First-principles data

Ba2Y2CuPtO8 [Pnma] | r2SCAN shifted to the HSE06 gap | energy at which direct absorption first reaches 1 per micrometre 2.80 eV | theoretical offset of the absorption onset above the band gap 0.02 eV | energy at which direct absorption first reaches 10 per micrometre 2.89 eV | direct absorption coefficient at 589 nm 0.00 per μm | ideal solar cell efficiency for a 0.5 μm thick absorber with direct absorption only 7.0 %
Eu3US6 [R-3] | r2SCAN+rVV10 | magnetic moment 2.10 μB per atom